Calculated properties

Within HSE06, the Ti$_{Zr}$–v$_{O}$ pair in monoclinic zirconium oxide (P2$_{1}$/c, no. 14) (charge 0, spin 1, on the O site with 3 Zr at a mean 2.09 Å, about C1 symmetry, nucleus: Zr with 6 O at 2.04 to 2.16 Å, 4.14 Å from the atom with the most spin) (remark: hardly checked against measurements for such a metal; the isotropic part is numerically unsure by about 3 MHz; the isotropic part lacks core polarization) is found to have an isotropic component of the ⁹¹Zr hyperfine tensor of -22.2 MHz.